First-principles data

- palladium (100) coated with MgO, then NiO, then MgO at a strain of +2%: PBE+U surface work function 3.36 eV, ΔE_ordering 89.8 meV, film stress–thickness product -13.2 N/m, interfacial work of separation 0.743 J/m²
- NiO/NiO/MnO/Ag(100) heterostructure (ε = +0.7%): VASP (PBE+U) surface work function 4.12 eV, ΔE_ordering 46.5 meV, interfacial work of separation 0.467 J/m²
- Ag(100)|NiO|MgO|NiO at +0.2% strain: our DFT code (r2SCAN) surface work function 3.91 eV, ΔE_ordering 156 meV, film stress–thickness product 5.64 N/m, interfacial work of separation 0.992 J/m²
- Ag(100)|NiO|NiO|NiO at −0.2% strain: VASP (PBE+U) surface work function 3.53 eV, ΔE_ordering 60.8 meV, interfacial work of separation 0.462 J/m²
- Ru (substrate)/Co2/Rh1 (cap) strained by +0.5%: spin-polarised PBEsol surface work function 5.08 eV
- MnO/MgO/Ag(100) under 1.2% compressive strain: VASP (PBE+U) surface work function 2.90 eV, ΔE_ordering 37.5 meV, interfacial work of separation 0.388 J/m²
- Au(100)|NiO|NiO at −2% strain: VASP (PBE+U) surface work function 4.04 eV, ΔE_ordering 51.0 meV, interfacial work of separation 0.306 J/m²
- Os/Co2/Re1/Ag1 at −0.5% strain: Quantum ESPRESSO (ultrasoft) surface work function 4.86 eV, capping-layer work of separation W_sep 6.22 J/m²